KBaGaTeO$_{6}$ [#216] was studied in r²SCAN, where its magnetization M equals 0.0 μB/atom. Within r2SCAN+U+rVV10, iron(II) nitrate [#14] is found to have a magnetization M of 0.0 μB/atom. Within r²SCAN, HgBeF$_{4}$ [#63] is found to have a magnetization M of 0.0 μB/atom. Al$_{2}$Si$_{34}$C$_{35}$O [#38] was studied in HSEsol, where its magnetization M equals 0.0 μB/atom. VCoB$_{3}$ [#63] was studied in GGA-PBEsol, where its magnetization M equals 0.0 μB/atom. YbMgSi [#62] was studied in r²SCAN, where its magnetization M equals 0.0 μB/atom. La$_{4}$CuAlAs$_{2}$F$_{2}$ [#194] was studied in r²SCAN, where its magnetization M equals 0.0 μB/atom. Within r²SCAN, Sc$_{4}$Ta$_{2}$C$_{5}$ [#8] is found to have a magnetization M of 0.0 μB/atom. Li$_{2}$MgGeSe$_{4}$ [#121] was studied in r²SCAN, where its magnetization M equals 0.0 μB/atom. GaMo$_{7}$Si$_{15}$PO$_{48}$ [#1] was studied in r2SCAN+U (remark: the magnetic order is undecided), where its magnetization M equals 0.1 μB/atom. Within r²SCAN, TiMnIr$_{2}$ [#225] is found to have a magnetization M of 1.2 μB/atom. NdGeTaO$_{6}$ [#149] was studied in r²SCAN (remark: 4f moments left out), where its magnetization M equals 0.0 μB/atom. SrSi$_{4}$O$_{9}$ [#5] was studied in HSE, where its magnetization M equals 0.0 μB/atom. BaIr4Bi12 [Im-3] was studied in r²SCAN, where its magnetization M equals 0.0 μB/atom. palladium diphosphide [#15] was studied in HSE, where its magnetization M equals 0.0 μB/atom. Within GGA-PBEsol, Sc$_{3}$AsTe [#62] is found to have a magnetization M of 0.0 μB/atom. Within r²SCAN, thoreaulite (SnTa$_{2}$O$_{6}$) is found to have a magnetization M of 0.0 μB/atom. CsCdAl$_{2}$P$_{3}$ [#40] was studied in r²SCAN, where its magnetization M equals 0.0 μB/atom. TlAgZn$_{14}$S$_{16}$ [#8] was studied in r2SCANh, where its magnetization M equals 0.0 μB/atom. Hf$_{2}$Zn$_{2}$GeSi [#12] was studied in r²SCAN, where its magnetization M equals 0.0 μB/atom. Ga$_{2}$Si$_{3}$O$_{9}$ [#2] was studied in r²SCAN, where its magnetization M equals 0.0 μB/atom. Mg$_{2}$Sn$_{2}$AsP$_{3}$ [#5] was studied in r2SCAN+rVV10, where its magnetization M equals 0.0 μB/atom. Within r2SCAN+rVV10, LiPb$_{4}$GdTh$_{6}$Cl$_{36}$ [#143] (remark: the magnetic order is undecided) is found to have a magnetization M of 0.1 μB/atom. MgRuSi [#43] was studied in r²SCAN, where its magnetization M equals 0.0 μB/atom.